DFT results

Q: What does HSE06 give for In on Si's site near the interface of amorphous SiO2 on amorphous InGaZnO4 (1.4 Å into the amorphous SiO2 from interface 1, at a site bonded to 4 O, Fermi level at the VBM of amorphous InGaZnO4, against tetragonal In and Si) (remark: one site in one model; a hybrid's energy for a metal is a doubtful reference; not checked against measurements)?
A: The formation energy of the defect with charge q = +1 is 7.22 eV, the formation energy of the defect with charge q = 0 is 7.60 eV and the formation energy of the defect with charge q = -1 is 8.28 eV.

Task: estimate the optB88-vdW//rev-vdW-DF2 result for SiI* on TiSi<sub>2</sub>(131) (C54 phase, Si/Ti termination, cell with a < b < c) (remark: the same calculation in rev-vdW-DF2 missed its lab check; some starts fell apart, so it may be short-lived).
Answer: formation energy w.r.t. SiH<sub>4</sub>(g) + HI(g) + H<sub>2</sub>(g) -2.31 eV